Al5GaAs6 (space group P31m) was studied in MS2, where its formation energy referenced to the P63mc phases of GaAs and AlAs equals 0.701 meV atom⁻¹.
ordered Al0.5Ga0.5As (space group Cm) was studied in optB88-vdW (remark: doubtful: it includes the strain energy of another functional's geometry), where its formation energy referenced to the P63mc phases of GaAs and AlAs equals 3.126 meV atom⁻¹.